Calculated properties

r2SCAN meta-GGA run on AuCaGe₂Pd [No. 119] finished: field gradient Vzz (Ca) = -0.32 ×10²¹ V/m², field gradient's asymmetry (Ca) = 0.00, quadrupole coupling size (Ca) = 0.314 MHz, highest NQR line (Ca) = 0.067 MHz, field gradient Vzz (Pd) = 1.71 ×10²¹ V/m², field gradient's asymmetry (Pd) = 0.00
r2SCAN meta-GGA run on Ge₄InLa₂Pt₃ [No. 115] finished: calculated band gap = 0.0 eV
r2SCAN meta-GGA run on EuHNiSb [No. 156] finished: formation energy = -0.7 eV per atom
r2SCAN meta-GGA run on AgCoZr₂ [No. 123] finished: unscreened plasma energy of free electrons = 3.94 eV, least unscreened plasma energy over polarisations = 2.33 eV, lowest plasmon = 13.08 eV, plasmonic quality −ε1/ε2 at 633 nm = 0.12, sunlight absorbed by an opaque piece = 40 %, daylight through a 10 nm film = 31 %